Simulation summary

Formula & Symmetry & Functional & Remark & Formation energy [eV per atom] \\
\hline
In$_{3}$Al$_{3}$P$_{5}$As & P3m1 & MACE-MPA-0 (machine-learned potential) & - & -0.4 \\
TiTa & R-3m & PBEsol & - & 0.2 \\
HfWCN & P3m1 & PBE & doubtful: it includes the strain energy of another functional's geometry & -0.6 \\
HfSnS2Se2 & Pm & PET-OMAD-S+D3(BJ) (machine-learned potential) & - & -0.9 \\